Computed values

* gaseous Al(N(CH3)2)2(hfac), 10 Pa in 100 Pa of N2, hfac: hexafluoroacetylacetonate: unimolecular rate theory on ωB97M(2)//PBE0-D3(BJ) (remark: the same calculation in ωB97M-V missed its lab check on main-group rates) log10(k_max / s⁻¹) for total one-step unimolecular decomposition at 100 °C, with k_max an upper bound -18.6, log10(k_max / s⁻¹) for total one-step unimolecular decomposition at 200 °C, with k_max an upper bound -11.9, log10(k_max / s⁻¹) for total one-step unimolecular decomposition at 300 °C, with k_max an upper bound -7.3, log10(k_max / s⁻¹) for total one-step unimolecular decomposition at 400 °C, with k_max an upper bound -3.5, lower bound on decomposition temperature T_dec, defined by a total one-step unimolecular rate of 0.01 s⁻¹ 450 °C
* gas-phase dissociation MoCl4(OtBu) → MoCl3(OtBu) + Cl: B2GP-PLYP-D3(BJ)//ωB97X-D3(BJ) (remark: not checked against measurements) ΔE_diss(0 K) 2.59 eV
* reaction Ru(CO)5(g) + 3 [AlH(CH3)2]2(g) → RuAl6(s) + 5 CO(g) + 6 CH3(g) + 6 CH4(g): optB88-vdW//rev-vdW-DF2 (remark: this method missed its lab check, putting depositions too far uphill) ΔE_rxn (electronic) 10.51 eV, Gibbs reaction energy at 200 °C, all gases at 1 bar each 2.22 eV, Gibbs reaction energy at 300 °C, all gases at 1 bar each 0.59 eV, Gibbs reaction energy at 400 °C, all gases at 1 bar each -1.00 eV
* near-interface O vacancy in Al₂O₃/GaN(0001), a-Al₂O₃ on Ga-face GaN(0001), interface 1, 0.8 Å into the a-Al₂O₃, 2 Al + 1 Ga neighbours: TASK (remark: one site in one model; shallow levels aren't counted; a lower structure may be missing) thermodynamically stable charge state for E_F at the GaN valence band maximum 2 e, q(E_F = E_CBM), GaN 0.00 e
* the gas-phase reaction SiEt4 + H2S → SiEt3(SH) + C2H6: r2SCAN-D4//PBE0-D3(BJ) (remark: not checked against measurements) molar enthalpy of reaction, Δ_rH_m, at 298 K -75.3 kJ/mol
* cubic PtAl in P2₁3, #198, unsupported nanowire of diameter 1.2 nm with its axis along [100], made, Al₁₉Pt₁₉ per period, 38 atoms in total: RPBE on rescaled r2SCAN geometries (remark: not checked against measurements) energy ΔE above the bulk crystalline phase (T = 0 K) 0.465 eV/atom, energy relative to bulk, normalised to the nominal surface area (T = 0 K) 1.50 J/m^2
* Rh(111) with Sb in a quarter of its top layer: RPBE (remark: the added element's arrangement is assumed) work function φ 4.57 eV
* bare (0001) face of ruthenium, reaction [C6H13S]* + HfCl4 → Cl* + [C6H13S]HfCl3 at a full inhibitor layer of hexanethiol (bound by HexSH → C6H13S* + ½ H2; 5.7 per nm²), 1.57 nm² of surface per supercell: rev-vdW-DF2//r2SCAN+rVV10 (remark: not checked against measurements; from a constrained structure, not a true saddle; the top may be a constrained point on the way into the layer) TS energy relative to separated reactants 2.72 eV
* reaction MoCp(CO)2(NO)* + H* → Mo(CO)2(NO)* + CpH* on Mo(110) precovered with 4.6 H per nm², slab area 1.75 × 10⁻¹⁴ cm² per cell: rev-vdW-DF2 (remark: this method missed its lab check on clean surfaces' barriers; the barrier may be too high, as the path starts above the reactants' lowest state; the path may rise further; only an estimate, as no saddle converged; further bonds break past the saddle) transition-state energy relative to the separately adsorbed reactants 3.51 eV
* B in place of one Ru atom 1.3 Å below the Al-terminated RuAl(100) surface, B relaxes off the site: RPBE on rescaled rev-vdW-DF2 geometries (remark: the same calculation in rev-vdW-DF2 missed its lab check on pure metals) substitution energy of B for Ru (B referenced to gas-phase BH₃ minus 3/2 H₂, Ru to solid Ru) 1.74 eV, E_seg (vs. equivalent site 4.3 Å deep, negative when this site is preferred) 0.34 eV
* isolated Al⁰–As⁰ atom pair, lowest-energy electronic state found: scalar-relativistic r2SCAN energy of the second-lowest electron configuration found relative to the lowest at r = 0.3 Å 0.09 eV, energy of the second-lowest electron configuration found relative to the lowest at r = 0.35 Å 0.25 eV, energy of the second-lowest electron configuration found relative to the lowest at r = 0.4 Å 0.59 eV, energy of the second-lowest electron configuration found relative to the lowest at r = 1.8 Å 0.32 eV, energy of the second-lowest electron configuration found relative to the lowest at r = 2 Å 0.36 eV, energy of the second-lowest electron configuration found relative to the lowest at r = 2.2 Å 0.58 eV
* amorphous Si3N4 with 4.3 NH2 and 4.3 NH per nm², carrying the product of Mo(PhEt)2 → Mo(PhEt)* + PhEt, reaction Mo(PhEt)* + H2 → Mo(H2)* + PhEt (with further changes of bonds, with the co-reactant's H-H bond parted), 1.16 nm² of surface per supercell: HSE06-D3(BJ)//r2SCAN+rVV10 (remark: not checked against measurements; a lower path may exist; its edge-sharing tetrahedra may be unusually reactive; one patch of a glass that a learned potential made; other bonds change too; the precursor's own reaction is doubtful; the saddle covers only part of the step; the slab has a lower form) energy barrier with respect to the adsorbed state 1.69 eV, TS energy relative to separated reactants 1.54 eV